formula & space group & system & functional & remark & result \\
\hline
trigonal InCu$_{3}$ & P$\bar{3}$m1 & under 6 GPa & PW91 & doubtful & density of electronic states g(E) within roughly 0.2 eV on either side of the Fermi level 0.292 states/eV per atom \\
trigonal Ga$_{3}$Sc$_{2}$YN$_{6}$ & P3m1 & - & LDA & - & electron effective mass m* 0.38 m_0 \\